{"formula": "CMo2Si2Sr", "sg": "P4/mmm, #123", "xc": "HSE06", "C33 [GPa]": 243.2, "C44 [GPa]": 96.10, "Voigt-Reuss-Hill Poisson ratio ν_VRH": 0.205, "longitudinal wave velocity of the polycrystalline aggregate [km/s]": 7.254, "transverse elastic wave velocity in the polycrystal [km/s]": 4.420, "θ_D^el [K]": 573.1}
{"formula": "AlCs2ScTe4", "sg": "C2, #5", "xc": "PBEsol", "static ε_r": 9}
{"formula": "Y2C3N6", "sg": "C2/m", "xc": "PET-OMat-S (machine-learned potential)", "volume [A^3/atom]": 13}
{"formula": "K2SrLa3Ca6", "sg": "I4mm", "xc": "PBEsol", "bulk modulus K [GPa]": 13}